Calculated properties

At the PBE level, Hf$_{4}$CN (Cmmm) (1/1 superlattice) shows a volumetric mass density of 12.86 g/cm3, a ⟨d$_{NN}$⟩ of 2.253 Å, an a-axis length of 7.597 Å, a b-axis lattice constant of 7.613 Å, a cell parameter along the c axis of 3.305 Å and an average bond length from N to its 6 closest atoms of 2.258 Å.
According to LDA, an isolated sheet of molybdenum(IV) telluride (2L, θ = 180°, Te atop Te) has an interlayer binding energy of the bilayer of 0.086 J m⁻².
At the GFN1-xTB (tight binding) level, SnSi$_{2}$ (I4$_{1}$/amd) shows a C$_{44}$ of 37.33 GPa, a polycrystalline Poisson's ratio ν (Hill average) of 0.320, a hardness (Vickers, empirical estimate) of 4.743 GPa, an isotropic aggregate V$_{P}$ of 5.539 km/s, a polycrystalline shear wave velocity of 2.849 km/s and a Debye temperature from elastic constants of 324.8 K.
At the LDA level, GeSnSSe (P4/mmm) shows an ω$_{max}$(Γ) of the simulation cell of 159.3 1/cm.